We ran PBE+D3(BJ) on MoNbS2Se2 [P-6m2, no. 187] and found that its energy of formation is -0.93 eV per atom.
When Ni2InSb [Fm-3m] (at 6 GPa) is calculated with MACE-MPA-0 (machine-learned potential), the volume is 15.6 Å³ per atom.